DFT results

monoclinic hafnia (space group P21/c, no. 14), Pb substituting for Hf, μ_tot(q = 0) = 0 μB, μ_tot(q = -1) = 1 μB by HISS (remark: one charge is never the lowest (negative U); such barriers missed their lab check, and real ones can be far lower) -> Marcus capture barrier (electron capture at charge 0) 0.29 eV